Computed values

- lone zinc atom on a free-standing one-layer 1T-PtS2 membrane with one missing S atom in the top face, at the transition state for passing through: r²SCAN+rVV10 deformation energy of the sheet 3.52 eV
- one Ru atom on free-standing monolayer h-BN with a Stone-Wales defect, at the transition state for passing through: r²SCAN+rVV10 (remark: the atom heals the defect) deformation energy of the sheet 0.96 eV